Within transition-state theory on optB88-vdW//r2SCAN+rVV10, the reaction MoOCl4 → MoOCl3* + Cl* (opening one of the surface's Si-O bonds) on amorphous SiO2 with a surface F density of 4.1 nm⁻² (1.45 nm² cell, gas at 10 Pa) (remark: r2SCAN+rVV10 missed its lab check on sticking probabilities; a higher saddle may lie on the way; one patch of a glass that a learned potential made; the product can fall back, so it assumes a further step that takes 1 s; the product may have a lower form; the slab has a lower form; with estimated vibrations) is found to have a log10 of the net turnover frequency in s⁻¹ at 150 °C, neglecting competing reactions of -7.8, a log10 of the net turnover frequency in s⁻¹ at 250 °C, neglecting competing reactions of -8.8, a log10 of the net turnover frequency in s⁻¹ at 350 °C, neglecting competing reactions of -9.6 and a log10 of the net turnover frequency in s⁻¹ at 450 °C, neglecting competing reactions of -10.2.

Within transition-state theory on optB88-vdW//r2SCAN+rVV10, the reaction Ru(chd)(CO)3 → Ru(CO)3* + chd* (Ru(chd)(CO)3 = tricarbonyl(1,3-cyclohexadiene)ruthenium) at a full inhibitor layer of acetylacetone (enol) (bound by Hacac → C5H7O2* + ½ H2; 2.7 per nm²) on bare copper(111) (1.48 nm² cell, gas at 10 Pa) (remark: not checked against measurements; a by-product's leaving isn't counted; from a constrained structure, not a true saddle; the inhibitors move aside, over an unknown barrier; the product can fall back, so it assumes a further step that takes 1 s; with estimated vibrations) is found to have a log10 of the net turnover frequency in s⁻¹ at 150 °C, neglecting competing reactions of -5.0, a log10 of the net turnover frequency in s⁻¹ at 250 °C, neglecting competing reactions of -6.2 and a log10 of the net turnover frequency in s⁻¹ at 350 °C, neglecting competing reactions of -7.2.

The reaction [C4H9S]* + MoO2Br2 → Br* + [C4H9S]MoO2Br* at a full inhibitor layer of butanethiol (bound by BuSH → C4H9S* + ½ H2; 5.6 per nm²), less one molecule per cell, on clean TiN (100) facet (1.78 nm² cell, gas at 10 Pa) was studied in transition-state theory on r2SCAN+rVV10 (remark: not checked against measurements; a higher saddle may lie on the way; from a constrained structure, not a true saddle; in the adsorbed product the ligand only bridges to the surface; its electronic state is in doubt; other bonds change too; the product can fall back, so it assumes a further step that takes 1 s; the reference layer relaxed to a lower form; the top is only an upper limit; the top may be a constrained point on the way into the layer; the top of the way in, as none of the reaction's own was located; with estimated vibrations), where its log10 of the net turnover frequency in s⁻¹ at 250 °C, neglecting competing reactions equals -0.3 and its log10 of the net turnover frequency in s⁻¹ at 400 °C, neglecting competing reactions equals -0.7.

The reaction Si3H8 → SiH2(SiH3)* + SiH3* on amorphous HfO2 with 6.7 OH per nm² (1.19 nm² cell, gas at 10 Pa) was studied in transition-state theory on ωB97M-V//r2SCAN+rVV10 (remark: r2SCAN+rVV10 missed its lab check on sticking probabilities; a higher saddle may lie on the way; a lower path may exist; one patch of a glass that a learned potential made; other bonds change too; the product can fall back, so it assumes a further step that takes 1 s; with estimated vibrations), where its log10 of the net turnover frequency in s⁻¹ at 150 °C, neglecting competing reactions equals -7.9, its log10 of the net turnover frequency in s⁻¹ at 250 °C, neglecting competing reactions equals -9.3, its log10 of the net turnover frequency in s⁻¹ at 350 °C, neglecting competing reactions equals -10.2 and its log10 of the net turnover frequency in s⁻¹ at 450 °C, neglecting competing reactions equals -10.8.

Within transition-state theory on rev-vdW-DF2//r2SCAN+rVV10, the reaction [C6H5N]H* + Ru(EtCp)2 → [C6H5N]Ru(EtCp)* + EtCpH (Ru(EtCp)2 = bis(ethylcyclopentadienyl)ruthenium) at a full inhibitor layer of aniline (bound by aniline + OH* → C6H6N* + H2O; 3.8 per nm²), less one molecule per cell, on disordered RuO2 layer on Ru(0001), with 3.8 OH per nm² (a model of ruthenium's native oxide) (1.57 nm² cell, gas at 10 Pa) (remark: not checked against measurements; its electronic state is in doubt; one patch of a glass that a learned potential made; with estimated vibrations) is found to have a log10 of the net turnover frequency in s⁻¹ at 150 °C, neglecting competing reactions of -27.2, a log10 of the net turnover frequency in s⁻¹ at 250 °C, neglecting competing reactions of -22.2 and a log10 of the net turnover frequency in s⁻¹ at 350 °C, neglecting competing reactions of -18.7.

Within transition-state theory on rev-vdW-DF2//r2SCAN+rVV10, the reaction O-H* + AsH3 → O-AsH2* + H2 (with that O pulled off the surface in the product's settled form, so that the unit has no bond to the surface) on OH-terminated amorphous Al2O3 (7.2 OH nm⁻²) (1.11 nm² cell, gas at 10 Pa) (remark: this method missed its lab check on sticking probabilities; a lower path may exist; a product has no bond to the surface, and might desorb; includes a surface proton's move; one patch of a glass that a learned potential made; the slab has a lower form) is found to have a log10 of the net turnover frequency in s⁻¹ at 150 °C, neglecting competing reactions of -16.5, a log10 of the net turnover frequency in s⁻¹ at 250 °C, neglecting competing reactions of -13.3, a log10 of the net turnover frequency in s⁻¹ at 350 °C, neglecting competing reactions of -11.1 and a log10 of the net turnover frequency in s⁻¹ at 450 °C, neglecting competing reactions of -9.5.

Within transition-state theory on r2SCAN+rVV10, the reaction MoCl5 → MoCl4* + Cl* at a full inhibitor layer of iodoethane (bound by EtI → C2H5* + I*; 2.6 per nm²), less one molecule per cell, on bare Mo(110) (1.54 nm² cell, gas at 10 Pa) (remark: not checked against measurements; an upper limit; the inhibitors move aside, over an unknown barrier; with estimated vibrations) is found to have a log10 of the net turnover frequency in s⁻¹ at 250 °C, neglecting competing reactions of 4.1, a log10 of the net turnover frequency in s⁻¹ at 400 °C, neglecting competing reactions of 4.1 and a log10 of the net turnover frequency in s⁻¹ at 550 °C, neglecting competing reactions of 4.0.

The reaction Si3H8 → SiH(SiH3)2* + H* on Si0.5Ge0.5(100)-(2×1), with one Cl on each dimer atom (1.22 nm² cell, gas at 10 Pa) was studied in transition-state theory on HSE06-D3(BJ)//r2SCAN+rVV10 (remark: r2SCAN+rVV10 missed its lab check on sticking probabilities; one random arrangement of the alloy; the product can fall back, so it assumes a further step that takes 1 s; with estimated vibrations), where its log10 of the net turnover frequency in s⁻¹ at 150 °C, neglecting competing reactions equals -15.9, its log10 of the net turnover frequency in s⁻¹ at 250 °C, neglecting competing reactions equals -14.1, its log10 of the net turnover frequency in s⁻¹ at 350 °C, neglecting competing reactions equals -14.0 and its log10 of the net turnover frequency in s⁻¹ at 450 °C, neglecting competing reactions equals -14.1.

The reaction Ru(tmm)(CO)3 → Ru(tmm)(CO)2* + CO (Ru(tmm)(CO)3 = tricarbonyl(trimethylenemethane)ruthenium) at a full inhibitor layer of 3-hexyne (bound by hexyne + H* → C6H11*; 2.7 per nm²), less one molecule per cell, on native oxide of molybdenum, modeled as amorphous MoO3 with 4.1 OH per nm² (1.46 nm² cell, gas at 10 Pa) was studied in transition-state theory on optB88-vdW//r2SCAN+rVV10 (remark: not checked against measurements; an unconfirmed saddle; one patch of a glass that a learned potential made; with estimated vibrations), where its log10 of the net turnover frequency in s⁻¹ at 250 °C, neglecting competing reactions equals -8.9 and its log10 of the net turnover frequency in s⁻¹ at 350 °C, neglecting competing reactions equals -7.4.

The reaction MoO2(acac)2 → MoO(acac)2* + O* (MoO2(acac)2 = bis(acetylacetonato)dioxomolybdenum) at a full inhibitor layer of aniline (bound by aniline → C6H6N* + ½ H2; 2.7 per nm²) on bare W(110) (1.48 nm² cell, gas at 10 Pa) was studied in transition-state theory on rev-vdW-DF2//r2SCAN+rVV10 (remark: not checked against measurements; a higher saddle may lie on the way; from a constrained structure, not a true saddle; the product can fall back, so it assumes a further step that takes 1 s; with estimated vibrations), where its log10 of the net turnover frequency in s⁻¹ at 150 °C, neglecting competing reactions equals -1.6, its log10 of the net turnover frequency in s⁻¹ at 250 °C, neglecting competing reactions equals -1.4 and its log10 of the net turnover frequency in s⁻¹ at 350 °C, neglecting competing reactions equals -1.3.

Within transition-state theory on HSE06-D3(BJ)//r2SCAN+rVV10, the reaction N-H* + Cu(hfac)2 → N-Cu(hfac)* + Hhfac (Cu(hfac)2 = bis(hexafluoroacetylacetonato)copper) on amorphous Si3N4 with surface densities of 4.3 NH2 and 4.3 NH per nm² (2.33 nm² cell, gas at 10 Pa) (remark: r2SCAN+rVV10 missed its lab check on sticking probabilities; a lower, reacted state exists; an unconfirmed saddle; its edge-sharing tetrahedra may be unusually reactive; one patch of a glass that a learned potential made; the saddle may be that of another motion; the slab has a lower form; with estimated vibrations) is found to have a log10 of the net turnover frequency in s⁻¹ at 150 °C, neglecting competing reactions of -5.3, a log10 of the net turnover frequency in s⁻¹ at 250 °C, neglecting competing reactions of -2.3, a log10 of the net turnover frequency in s⁻¹ at 350 °C, neglecting competing reactions of -2.2 and a log10 of the net turnover frequency in s⁻¹ at 450 °C, neglecting competing reactions of -2.1.

Within transition-state theory on r2SCAN+rVV10, the reaction HfCl4 → HfCl3* + Cl* at a full inhibitor layer of pyridine (bound by pyridine → C5H4N* + H*; 3.8 per nm²), less one molecule per cell, on bare C54-TiSi2(001) (1.57 nm² cell, gas at 10 Pa) (remark: not checked against measurements; a higher saddle may lie on the way; the product can fall back, so it assumes a further step that takes 1 s; the slab has a lower form; with estimated vibrations) is found to have a log10 of the net turnover frequency in s⁻¹ at 150 °C, neglecting competing reactions of -18.1, a log10 of the net turnover frequency in s⁻¹ at 250 °C, neglecting competing reactions of -14.6 and a log10 of the net turnover frequency in s⁻¹ at 350 °C, neglecting competing reactions of -12.3.